tetragonal tungsten bronze K3Li2Nb5O15 (P4/mbm) (+3% biaxial strain in the (110) plane) was studied in PBEsol, where its volume equals 13.3 Å³ per atom.

Within Stillinger-Weber (force field), cubic ordered Cd0.75Zn0.25Te (P-43m) is found to have a volume of 32.5 Å³ per atom.

orthorhombic YSc3AlN5 (Imm2) was studied in PBEsol, where its volume equals 11.4 Å³ per atom.

tetragonal Li2InBS4 (I-4) was studied in PBEsol, where its volume equals 18.6 Å³ per atom.

tetragonal Zr2Fe2In (P4/mbm) was studied in MACE-MPA-0 (machine-learned potential), where its volume equals 17.4 Å³ per atom.

tetragonal Rb2O8IBr (I-4m2) (at 7.5 GPa) was studied in SG4, where its volume equals 15.9 Å³ per atom.

Within GFN1-xTB (tight binding), hexagonal Ti4PbC3 (P63/mmc) is found to have a volume of 12.2 Å³ per atom.

Within HSE06, tetragonal Nb2MoPt (P4/mmm) is found to have a volume of 16.5 Å³ per atom.